Simulation summary

Task: estimate the BEEF-vdW result for hexagonal GaYZn (P6_3mc, hexagonal).
Answer: density of states within about 0.4 eV of the Fermi energy 0.261 states/eV per atom

Task: estimate the r²SCAN result for tetragonal AlNiTi2 (P4/mmm, tetragonal).
Answer: density of states within about 0.4 eV of the Fermi energy 1.026 states/eV per atom

Q: What does r2SCAN-L give for trigonal In3PtSn2Sr3 (P31m, trigonal)?
A: The density of states within about 0.4 eV of the Fermi energy is 0.408 states/eV per atom.

Q: What does HSE give for orthorhombic NbO4V (Pbcn, orthorhombic)?
A: The density of states within about 0.4 eV of the Fermi energy is 0.000 states/eV per atom and the highest spin moment of any atom is 1.612 μ_B.

Q: What does r²SCAN give for a neutral arsenic vacancy (site 1 of 2) in monoclinic AsGa4N3 (Pm, monoclinic) (32-atom simulation cell)?
A: The density of states within about 0.4 eV of the Fermi energy is 0.065 states/eV per atom.

Task: estimate the GGA-PBEsol result for a neutral niobium vacancy in a sheet of AgNbS4Ta (28-atom simulation cell).
Answer: density of states within about 0.4 eV of the Fermi energy 0.475 states/eV per atom

Q: What does MS0 give for TaMo3Se7Cl (Cm) (far pair)?
A: The density of states within about 0.4 eV of the Fermi energy is 0.302 states/eV per atom.

Task: estimate the HSE result for a substitutional boron impurity at the aluminum site (site 1 of 4) in monoclinic Al4AsGa4N7 (Cm, monoclinic) (on 1 of 8 sublattice sites).
Answer: density of states within about 0.4 eV of the Fermi energy 0.019 states/eV per atom

Q: What does r2SCAN+rVV10 give for a substitutional sulfur impurity at the selenium site (next to 2 Ir and 1 Ni) in monoclinic IrNiSe4 (C2/m, monoclinic) (on 1 of 24 sublattice sites)?
A: The density of states within about 0.4 eV of the Fermi energy is 0.412 states/eV per atom.

Task: estimate the vdW-DF2 result for In3Ga2PSb4 (Imm2).
Answer: density of states within about 0.4 eV of the Fermi energy 0.080 states/eV per atom

Task: estimate the GGA-PBEsol result for MgRuAs (Pnma).
Answer: density of states within about 0.4 eV of the Fermi energy 0.447 states/eV per atom

Task: estimate the HSE result for a substitutional phosphorus impurity at the arsenic site in tetragonal AsBa2 (I4/mmm, tetragonal) (on 1 of 10 sublattice sites).
Answer: density of states within about 0.4 eV of the Fermi energy 0.436 states/eV per atom

Task: estimate the MVS result for a neutral hafnium vacancy in tetragonal As2HfNi7 (I4/mmm, tetragonal) (50-atom simulation cell).
Answer: density of states within about 0.4 eV of the Fermi energy 0.540 states/eV per atom

Q: What does r²SCAN give for cubic Lu4NO3 (Pm-3m, cubic)?
A: The density of states within about 0.4 eV of the Fermi energy is 0.299 states/eV per atom.

Task: estimate the GAM result for rhombohedral Co2Cu3Pt2 (R3m, rhombohedral).
Answer: density of states within about 0.4 eV of the Fermi energy 0.925 states/eV per atom, spin polarization ratio near the Fermi energy -62.15 % and highest spin moment of any atom 2.003 μ_B

Q: What does r2SCAN-L give for tetragonal Au3Cu2Ge (P4/mmm, tetragonal)?
A: The density of states within about 0.4 eV of the Fermi energy is 0.325 states/eV per atom.

Task: estimate the GGA-PBEsol result for a substitutional hafnium impurity at the molybdenum site in A15 GeMo3 (Pm-3n, cubic) (on 1 of 24 sublattice sites).
Answer: density of states within about 0.4 eV of the Fermi energy 0.490 states/eV per atom

Task: estimate the r2SCAN+D3(BJ)-ATM result for orthorhombic MoP2 (Cmc2_1, orthorhombic).
Answer: density of states within about 0.4 eV of the Fermi energy 0.161 states/eV per atom

Task: estimate the r²SCAN result for a substitutional gallium impurity at the aluminum site in rhombohedral Al3Ca2Pd (R-3m, rhombohedral) (on 1 of 12 sublattice sites).
Answer: density of states within about 0.4 eV of the Fermi energy 0.440 states/eV per atom

Q: What does HSE give for neutral antimony on the palladium site (site 3 of 3) in tetragonal AsLa2Pd4Sb3 (P-4m2, tetragonal) (30-atom simulation cell)?
A: The density of states within about 0.4 eV of the Fermi energy is 0.348 states/eV per atom.

Task: estimate the GGA-PBEsol result for a substitutional lead impurity at the antimony site in hexagonal As2Hf4PSb (P-6m2, hexagonal) (on 1 of 4 sublattice sites).
Answer: density of states within about 0.4 eV of the Fermi energy 0.326 states/eV per atom

Q: What does GGA-PBEsol give for neutral platinum on the palladium site in orthorhombic AlPdPt (Pnma, orthorhombic) (24-atom simulation cell)?
A: The density of states within about 0.4 eV of the Fermi energy is 0.341 states/eV per atom.

Task: estimate the r2SCAN+D3(BJ) result for tetragonal Ir2MgO6 (P4_2/mnm, tetragonal).
Answer: density of states within about 0.4 eV of the Fermi energy 0.476 states/eV per atom

Q: What does GGA-PBEsol give for a substitutional tungsten impurity at the tantalum site (next to 6 Mo and 2 Ta) in trigonal MoTa2 (P-3m1, trigonal) (on 1 of 24 sublattice sites)?
A: The density of states within about 0.4 eV of the Fermi energy is 0.921 states/eV per atom.

Task: estimate the r2SCAN+SOC result for orthorhombic AgNiRu2 (Cmmm, orthorhombic).
Answer: density of states within about 0.4 eV of the Fermi energy 1.346 states/eV per atom

Task: estimate the r2SCAN+rVV10 result for a substitutional bismuth impurity at the lead site in rhombohedral O6Pb2RuTa (R-3, rhombohedral) (on 1 of 6 sublattice sites).
Answer: density of states within about 0.4 eV of the Fermi energy 0.293 states/eV per atom, spin polarization ratio near the Fermi energy -74.41 %, net spin magnetisation per cell 2 μ_B and highest spin moment of any atom 0.536 μ_B

Q: What does SG4 give for rhombohedral CaMo6S8 (R-3, rhombohedral)?
A: The density of states within about 0.4 eV of the Fermi energy is 0.543 states/eV per atom.

Task: estimate the r2SCAN+rVV10 result for a substitutional vanadium impurity at the platinum site (site 2 of 2) in triclinic Hf2Pt2Se3Te5 (P1, triclinic) (on 1 of 4 sublattice sites) (remark: doubtful: two programs disagree under rVV10).
Answer: density of states within about 0.4 eV of the Fermi energy 0.259 states/eV per atom, net spin magnetisation per cell 1.272 μ_B and highest spin moment of any atom 1.670 μ_B

Task: estimate the rVV10 result for a substitutional tin impurity at the indium site in cubic CInYb3 (Pm-3m, cubic) (on 1 of 8 sublattice sites).
Answer: density of states within about 0.4 eV of the Fermi energy 1.233 states/eV per atom

Q: What does WC give for tetragonal NiRu2Ti (P4/mmm, tetragonal)?
A: The density of states within about 0.4 eV of the Fermi energy is 0.982 states/eV per atom.

Q: What does GGA-PBEsol give for neutral interstitial hafnium in trigonal Ba3Hf2O9V (P-3m1, trigonal) (30-atom simulation cell) (remark: doubtful)?
A: The density of states within about 0.4 eV of the Fermi energy is 0.215 states/eV per atom.

Q: What does r2SCAN+SOC give for La10ZnAgPb6 (P-31m)?
A: The density of states within about 0.4 eV of the Fermi energy is 1.005 states/eV per atom.